Simulation summary

Compound; Space group; System; Theory; Remark; Result
B2 AuZn; Pm-3m, no. 221; r2SCAN-optimized geometry; HSE; the lattice has imaginary phonons at 295 K in one or more functionals; Fermi velocity averaged over the Fermi surface 17.4 ×10⁵ m/s
one Pb atom on free-standing monolayer 1H-WS2 with two neighbouring empty S columns; -; where it lands, in a periodic sheet of 77 atoms; r²SCAN+rVV10; -; "absolute HOMO level on the vacuum scale, atom side -5.43 eV; LUMO energy relative to the vacuum level on the atom's side -4.76 eV"
the reaction Al(CH3)2Cl* → Al(CH3)Cl* + CH3* on Al-terminated θ-CuAl2(001) precovered with 6.8 CH3 per nm²; -; 1.46 nm² cell; harmonic transition-state theory on r²SCAN+rVV10//rev-vdW-DF2; "the same calculation in rev-vdW-DF2 missed its lab check on clean surfaces' barriers; the surface itself rearranges; the layer rearranges into a higher form than its reference, and a lower one may exist; may be too fast, as any rise to the separated fragments isn't counted"; "log10(k1/s⁻¹), forward step, T = 200 °C -0.2; log10(k1/s⁻¹), forward step, T = 300 °C 1.6; log10(k1/s⁻¹), forward step, T = 400 °C 2.8; log10 of the reactive sticking probability at 300 °C, assuming no blocking by the layer -10.5"
bare Ir(111); -; "N atom (in FN; bonded to F, and to Ir of the surface) of reacted NF3 (split into FN (on Ir) and 2 × F (on Ir)), coverage 0.98 per nm²"; r²SCAN ΔSCF on r²SCAN+rVV10 geometries; "its lab check passed, but had no case like this; other products may be lower"; N 1s core-level binding energy relative to EF (calibrated against one experimental peak) 398.16 eV